reaction Ni(CH2CHCH2)(Cp)* → Ni(CH2CHCH2)* + (Cp)* on Ni/Si-terminated NiSi(111) precovered with 13.0 Si per nm², simulation cell of 1.16 nm² in the surface plane | rev-vdW-DF2 (remark: DFT didn't follow the whole path) | length of the breaking Ni-C bond in the transition state 1.99 Å | magnitude of the imaginary frequency at the transition state in the rigid-slab approximation 62 cm⁻¹ | net Bader charge of the adsorbate at the transition state -0.54 e | zero-point energy correction to the forward activation energy -0.05 eV
reaction Ni(Cp)* → Ni* + (Cp)* on Al/Ni-terminated NiAl(110) | rev-vdW-DF2 | length of the breaking Ni-C bond in the transition state 2.98 Å | magnitude of the imaginary frequency at the transition state in the rigid-slab approximation 80 cm⁻¹ | net Bader charge of the adsorbate at the transition state -1.16 e | zero-point energy correction to the forward activation energy -0.08 eV